{"compound": "CuNa₂P", "space_group": "#63", "system": "T = 300 K", "method": "DFT-r2SCAN", "median free path (heat carriers) [nm]": 11, "median speed (heat carriers) [km/s]": 2.4, "median lifetime (heat carriers) [ps]": 4.3}
{"compound": "silver diphosphide", "space_group": "#14", "system": "T = 300 K", "method": "DFT-r2SCAN", "median free path (heat carriers) [nm]": 19, "median speed (heat carriers) [km/s]": 2.2, "median lifetime (heat carriers) [ps]": 8.1}
{"compound": "CaTa₂O₁₁P₂", "space_group": "#15", "system": "T = 300 K", "method": "DFT-r2SCAN", "median free path (heat carriers) [nm]": 22, "median speed (heat carriers) [km/s]": 2.8, "median lifetime (heat carriers) [ps]": 8.6}
{"compound": "Al₄NiZnO₈", "space_group": "#160", "system": "T = 300 K", "method": "r²SCAN+U", "median free path (heat carriers) [nm]": 7.4, "median speed (heat carriers) [km/s]": 4.1, "median lifetime (heat carriers) [ps]": 1.9}